Q: What does r2SCAN+rVV10 give for an unsupported 6-cation-layer (010) slab cleaved from ferroelectric o-Hf₀.₅Zr₀.₅O₂ (Pca21) (polar axis c, Hf and Zr in alternate planes, 2×1 cell, bare, doped with 1 La for Hf and 1 interstitial H per 53 Å² cell, dopants in the second cation layer) (remark: this method missed its lab check; the doped film is only metastable with the dopants in the middle; includes a lasting rearrangement of the host with the dopants in the middle)?
A: The La segregation energy with respect to the middle of the slab (negative values favour segregation) is -0.469 eV per La.